| Compound | Space group | System | Theory | Lowest zone-centre optic mode frequency (negative when imaginary) [1/cm] |
|---|---|---|---|---|
| In6C3N2 | R-3m, rhombohedral | - | MACE-MPA-0 (machine-learned potential) | 39.64 |
| CdSc2CSn | P4/mmm | - | MACE-MPA-0 (machine-learned potential) | -43.92 |
| AgZn5 | P4/mmm | - | HSE06 | 55.59 |
| rocksalt indium mononitride | - | -2.4% equibiaxial strain in (001) | LDA | 164.6 |
| Mo4AuGeC2 | P-6m2, hexagonal | - | r²SCAN | 58.72 |
| YIn3AlN5 | Imm2 | - | PBEsol | 70.68 |
| LiLaRu2O6 | P4/mmm, tetragonal | - | SevenNet-l3i5 (machine-learned potential) | -261.8 |
| SrRhIrGe2 | I-4m2 | - | PET-MAD-S 1.6 (machine-learned potential) | 117.6 |
| NaHgS | C2/m, monoclinic | - | r²SCAN | 49.42 |
| Ti6Fe7 | R-3m | - | MACE-MPA-0 (machine-learned potential) | 91.77 |
| Os4IrCoSi2 | P-4m2, tetragonal | - | r²SCAN | 37.52 |
| GeSi5 | P-3m1, trigonal | under uniaxial strain of +2% in the [0001] direction, other dimensions fixed | CHGNet 0.3.0 (machine-learned potential) | 38.53 |
| Pt4NiAl2Ru3 | Amm2, orthorhombic | - | MACE-MPA-0 (machine-learned potential) | 65.61 |
| CaSn2Te3 | P-3m1, trigonal | - | PET-OMat-S (machine-learned potential) | 39.19 |
| Cd5Hg3S7Te | Cm, monoclinic | - | Stillinger-Weber (force field) | 61.20 |
| HfTa | Pm-3m, cubic | -2.25% equibiaxial strain in (001), other strain components zero | PBEsol | 153.0 |